Simulation summary

r2SCAN gives a substitutional fluorine impurity at the oxygen site neighboring an oxygen-site vacancy (FO–VO) in α-Al₂O₃ (total magnetic moment 1 μB for q = +2 and 0 μB for q = +1) (remark: the pair isn't bound at some charges) a mass-weighted displacement ΔQ between the charge states (+2/+1) of 1.92 amu^½ Å and a largest displacement of an atom between the charge states (+2/+1) of 0.22 Å.
HSE06 predicts that a near-interface oxygen interstitial in SiO₂/4H-SiC(112̄0) (1.7 Å into the 4H-SiC from interface 2, bonded to 3 Si at charge +2, bonded to 1 C + 1 Si at charge -2) (remark: one site in one model; includes a wider rearrangement of the stack; this method missed its lab check; includes rebonding) has a mass-weighted displacement ΔQ between the charge states (0/-2) of 7.5 amu^½ Å.
r2SCAN predicts that a substitutional boron impurity at the silicon site neighboring a substitutional phosphorus impurity at the silicon site (BSi–PSi) in low quartz (SiO₂) (M_tot = 1 μ_B at q = +1, M_tot = 0 μ_B at q = 0, metastable state at q = 0) has a mass-weighted displacement ΔQ between the charge states (+1/0) of 1.74 amu^½ Å and a largest displacement of an atom between the charge states (+1/0) of 0.18 Å.
r2SCAN predicts that B on Si's site next to O on N's site in β-Si3N4 (P63/m) (on the N site with 3 Si neighbours at a mean 1.74 Å, net spin 1 μB at charge -1 and 0 μB at charge -2, in a metastable form at charge -2) (remark: one charge is never the lowest (negative U); the pair isn't bound at some charges) has a mass-weighted displacement ΔQ between the charge states (-1/-2) of 2.22 amu^½ Å and a largest displacement of an atom between the charge states (-1/-2) of 0.21 Å.
DD-r2SCAN predicts that a substitutional aluminum impurity at the hafnium site neighboring an oxygen-site vacancy (AlHf–VO) in monoclinic HfO₂ (P2₁/c) (O site with 4 Hf ligands, mean bond length 2.20 Å, net spin moment 1 μB when the charge is 0 and 0 μB when it is -1, metastable geometry at charge 0) has a mass-weighted displacement ΔQ between the charge states (0/-1) of 2.79 amu^½ Å and a largest displacement of an atom between the charge states (0/-1) of 0.11 Å.
DD-r2SCAN predicts that a substitutional silver impurity at the silicon site (AgSi) in 3C-SiC (total magnetic moment 2 μB for q = -1 and 1 μB for q = -2) (remark: the spin is unsure) has a mass-weighted displacement ΔQ between the charge states (-1/-2) of 0.71 amu^½ Å and a largest displacement of an atom between the charge states (-1/-2) of 0.04 Å.
r2SCAN gives Co on Mg's site in MgO (Fm-3m) (net spin 1 μB at charge +2 and 0 μB at charge +1) (remark: the spin is unsure; a lower electronic state was found) a mass-weighted displacement ΔQ between the charge states (+2/+1) of 0.90 amu^½ Å and a largest displacement of an atom between the charge states (+2/+1) of 0.06 Å.
DD-r2SCAN gives a substitutional niobium impurity at the germanium site (NbGe) in rutile GeO₂ (P4₂/mnm) (total magnetic moment 0 μB for q = +1 and 1 μB for q = 0) a mass-weighted displacement ΔQ between the charge states (+1/0) of 1.05 amu^½ Å and a largest displacement of an atom between the charge states (+1/0) of 0.07 Å.